Computed values

formula; space group; functional; result
orthorhombic Ag2CaZn; No. 62; r²SCAN; "states at the Fermi level per eV per atom of its element (Ca 3d) 0.52; states at the Fermi level per eV per atom of its element (Ag 4d) 0.035; states at the Fermi level per eV per atom of its element (Zn 3d) 0.006"
cubic COSc6Sn2; No. 225; r²SCAN; "mean Bader charge (Sc) 1.44 e; mean Bader charge (Sn) -2.30 e; mean Bader charge (C) -2.43 e; mean Bader charge (O) -1.59 e"
EuAgBi; P63/mmc; r2SCAN+rVV10; "mean Bader charge (Eu) 1.31 e; mean Bader charge (Ag) -0.39 e; mean Bader charge (Bi) -0.93 e"
rhombohedral K2O12PdTe3; No. 166; r²SCAN; volume 14 Å³/atom
monoclinic CrGeIn2Se6; No. 15; r2SCAN+rVV10; "mean Bader basin volume (In) 20.8 Å³; mean Bader basin volume (Cr) 11.1 Å³; mean Bader basin volume (Ge) 15.3 Å³; mean Bader basin volume (Se) 29.8 Å³"
Ba2NiCuSb2; P-6m2; r2SCAN+rVV10; "permittivity at 633 nm (ε1) 6.5; permittivity at 633 nm (ε2) 9.0"
trigonal Ba2Rh3; No. 164; r2SCAN+rVV10; "nearest neighbours (Rh–Rh) 2.60 Å; nearest neighbours (Ba–Rh) 2.85 Å"
RhPd2Sn2; Cmc21; r²SCAN; volume 17 Å³/atom
C10H8Cl3N3OS; P-1; HSE06; calculated band gap 2.2 eV
triclinic P15Rb; No. 2; r2SCAN+rVV10; "energy above hull 0.0 meV/atom; cohesive energy 3.50 eV/atom; density 2.41 g/cm³"
tetragonal Au3CuGa4Sr2; No. 115; r²SCAN; "unscreened plasma energy of free electrons 5.14 eV; least unscreened plasma energy over polarisations 3.95 eV; lowest plasmon 12.06 eV; plasmonic quality −ε1/ε2 at 633 nm 0.69; sunlight absorbed by an opaque piece 31 %; daylight through a 10 nm film 27 %"
Ca3Au8Ge3; C2/m; r²SCAN; energy of formation -0.5 eV/atom
orthorhombic GeLa2Se; No. 59; r2SCAN+rVV10; "permittivity at 633 nm (ε1) 4.7; permittivity at 633 nm (ε2) 9.0"
LaPdAl2; Cmcm; r²SCAN; "interband ε2 (0.5 eV) 43; interband ε2 (0.75 eV) 41; interband ε2 (1 eV) 36; interband ε2 (1.25 eV) 26; interband ε2 (1.5 eV) 19; interband ε2 (2 eV) 13"
monoclinic Eu2O4V; No. 12; r2SCAN+U; "electrons per atom (filled shells, Eu 5d) 1.0; band centre from the Fermi level (filled shells, Eu 5d) -4.62 eV; electrons per atom (filled shells, Eu 4f) 6.6; band centre from the Fermi level (filled shells, Eu 4f) -0.47 eV; electrons per atom (filled shells, V 3d) 3.1; band centre from the Fermi level (filled shells, V 3d) -3.52 eV"
rhombohedral In2O6TiZn; No. 146; r²SCAN; volume 12 Å³/atom